Task: estimate the r²SCAN result for cubic CaGd₂O₄ (space group No. 227).
Answer: enthalpy of formation -3.50 eV atom⁻¹

Q: What does r2SCAN+rVV10 give for tetragonal Rb₂SrMn₄P₄ (space group No. 139)?
A: The G is 23 GPa and the elastic modulus is 55 GPa.

Q: What does r²SCAN give for monoclinic TaCo₄Ge₄ (space group No. 12)?
A: The ρ is 9.92 g/cc, the decomposition energy (negative if stable) is 337 meV atom⁻¹, the cohesive energy per atom is 4.60 eV atom⁻¹ and the electronic density of states at the Fermi level N(E_F) is 0.49 per eV per atom.

Q: What does r2SCAN+rVV10 give for tetragonal La₂O₂Se(103) surface (space group No. 139)?
A: The γ_surf is 0.88 J m⁻².